Simulation summary

Compound	Space group	Case	Method	Calculated E_gap [eV]
K3CrH6 (110) surface	#225	5.9 Å film	HSE12s	3.79